Calculated properties

NiAl in Pm-3m, Ta on Ni's site by DFT-PBEsol (remark: not checked against measurements) → formation energy relative to the most stable Ta site in the extreme Ni-rich limit, where a native defect has zero formation energy 2.62 eV, formation energy relative to the most stable Ta site in the extreme Al-rich limit, where a native defect has zero formation energy 0.63 eV, formation energy relative to the most stable Ta site, at the midpoint of the chemical potential range 1.63 eV
titanium disilicide in Fddd, #70, Ti-site Ta, a shortest, b intermediate, c longest by RPBE (remark: not checked against measurements) → formation energy relative to the most stable Ta site in the extreme Ti-rich limit, where a native defect has zero formation energy 0.00 eV, formation energy relative to the most stable Ta site in the extreme Si-rich limit, where a native defect has zero formation energy 0.00 eV, formation energy relative to the most stable Ta site, at the midpoint of the chemical potential range 0.00 eV
MoSi2 in I4/mmm, Ta on Si's site by DFT-PBEsol (remark: not checked against measurements) → formation energy relative to the most stable Ta site in the extreme Mo-rich limit, where a native defect has zero formation energy 0.00 eV, formation energy relative to the most stable Ta site in the extreme Si-rich limit, where a native defect has zero formation energy 7.04 eV, formation energy relative to the most stable Ta site, at the midpoint of the chemical potential range 2.72 eV
ruthenium aluminide in Pm-3m, #221, Al-site Ta by RPBE (remark: not checked against measurements) → formation energy relative to the most stable Ta site in the extreme Ru-rich limit, where a native defect has zero formation energy 0.00 eV, formation energy relative to the most stable Ta site in the extreme Al-rich limit, where a native defect has zero formation energy 0.00 eV, formation energy relative to the most stable Ta site, at the midpoint of the chemical potential range 0.00 eV
CoSi2 in Fm-3m, interstitial Ta by RPBE (remark: not checked against measurements) → formation energy relative to the most stable Ta site in the extreme Co-rich limit, where a native defect has zero formation energy 0.06 eV, formation energy relative to the most stable Ta site in the extreme Si-rich limit, where a native defect has zero formation energy 0.00 eV, formation energy relative to the most stable Ta site, at the midpoint of the chemical potential range 0.00 eV
scandium trialuminide in Pm-3m, #221, Sc-site Ta by DFT-PBEsol (remark: not checked against measurements) → formation energy relative to the most stable Ta site in the extreme Al-rich limit, where a native defect has zero formation energy 0.00 eV, formation energy relative to the most stable Ta site in the extreme Sc-rich limit, where a native defect has zero formation energy 0.73 eV, formation energy relative to the most stable Ta site, at the midpoint of the chemical potential range 0.00 eV